DFT results

Q: What does r²SCAN+rVV10 give for the (001) surface plane of tetragonal In5Pb2Te2 in P4/nmm, no. 129?
A: The workfunction is 3.88 eV.

Task: estimate the r²SCAN+U result for ZnV2O6 in Pbcn.
Answer: E_form -2.20 eV atom⁻¹

Q: What does isotropic Eliashberg theory in r²SCAN give for Co3BeSi4 in C2/m?
A: The superconducting critical temperature Tc (isotropic Migdal–Eliashberg, r2SCAN) is 2.1 K.

Task: estimate the r²SCAN, of the electrons alone, at long wavelengths result for monoclinic SnSiAs2 in P2/m, no. 10.
Answer: n_max − n_min 0.314 and refractive index n 2.627

Q: What does DFT-r2SCAN give for cubic LiAl5S8 in P4332, no. 212?
A: The average volume per atom is 17.9 Å^3/atom.

Q: What does PBE0 give for rhombohedral Li6TaTe4I3 in R3, no. 146?
A: The calculated energy gap is 3.40 eV.

Task: estimate the phonons at Γ and the response to a field (r²SCAN) result for TlInS2-III (temperature: 600, bands: hse06, carriers: electrons, doping: 19).
Answer: static dielectric constant used in AMSET 38.1 and effective polar phonon energy 27 meV

Q: What does DFT-HSE06 give for orthorhombic TlRuI3 in Pnma, no. 62?
A: The calculated smallest direct band-gap energy Eg,dir is 2.17 eV.

Q: What does r²SCAN+rVV10 give for CoSbS in P213?
A: The density is 7.21 g/cc, the ΔE vs. competing phases is 17 meV atom⁻¹ and the E_coh per atom is 4.01 eV atom⁻¹.
Experimentally, CoSbS (P213) has a density of 7.08 g/cm³ (ullmannite type, high-pressure modification, 298 K, X-ray density).

Task: estimate the DFT-PBEsol result for Sn3As4 in R-3m.
Answer: E_form -0.04 eV atom⁻¹

Task: estimate the DFT-PBEsol result for the (010) surface plane of orthorhombic TiTaO4 in Pmc21, no. 26.
Answer: surface energy γ 0.46 J/m²

Task: estimate the DFT-r2SCAN result for Hf7TaNi4 in Imma.
Answer: shear modulus 50.2 GPa and E-modulus 135 GPa

Q: What does vdW-DF3-opt2 give for CaN2 in R-3m?
A: The E_form is -0.56 eV atom⁻¹.

Q: What does DFT-r2SCAN give for tetragonal Sc4NbP5 in I4/mmm, no. 139?
A: The K0 is 115 GPa.

Q: What does DFT-r2SCAN give for the (101) surface of K7NaNb8O16F16 in Pm?
A: The surface energy γ is 0.40 J/m².

Task: estimate the r²SCAN+rVV10 result for Na6WNiAs4 in I222.
Answer: average volume per atom 22.2 Å^3/atom